DFT results

We ran r2SCAN+rVV10 on a surface Pd atom (bonded to 9 Pd, and to Al of the adsorbate; level with the adsorbate-free surface's top heavy atom; one of 2 alike) beside the adsorbed product of the step AlMe3 → AlMe2* + Me* on clean Pd(111) surface (coverage 0.95 × 10¹⁴ cm⁻²) (remark: the product may have lower forms) and found that its smallest bond length d(Pd–Pd) is 2.72 Å, its longest Pd–Pd bond length is 2.85 Å and its palladium–aluminum bond distance to the adsorbate is 2.40 Å.